DFT results

HSE06 predicts that BeAg2TiSe4 (I-4, #82) (under 2 GPa) has a calculated smallest direct gap of 2.338 eV.
PBEsol predicts that ordered Zr0.5Ti0.5SiO4 (Immm, #71) has a calculated smallest direct gap of 1.285 eV.
r2SCAN+rVV10 gives HfIrBi (F-43m) (on the lattice of HfCoBi) a calculated smallest direct gap of 0.958 eV.
LDA gives Mg2SnS3 (P-3m1, #164) a calculated smallest direct gap of 1.323 eV.
WC predicts that Li2ScYSe4 (P2/m, #10) has a calculated smallest direct gap of 1.189 eV.
HSE06 predicts that CsRb2As (Fm-3m, #225) (cell parameters taken from CsK2As) has a calculated smallest direct gap of 1.883 eV.
PBE0 gives ordered Rb0.5K0.5ZnAs (P-3m1, #164) a calculated smallest direct gap of 1.754 eV.
LDA predicts that Sn3S2Se4 (Cm, #8) has a calculated smallest direct gap of 0.627 eV.
LDA gives ordered Cd0.5Hg0.25Zn0.25Te (R3m, #160) a calculated smallest direct gap of 0.338 eV.
PBE0 predicts that zinc blende indium antimonide (+2.4% [001] uniaxial strain) has a calculated smallest direct gap of 0.790 eV. As measured, unstrained InSb (sphalerite, F-43m) has a band gap of 0.17 eV (300 K, direct).
r2SCAN+D3(BJ) predicts that HfSnPt2Se8 (P2/m, #10) has a calculated smallest direct gap of 0.997 eV.
HSE06 predicts that CsYCdBr6 (P312, #149) has a calculated smallest direct gap of 4.571 eV.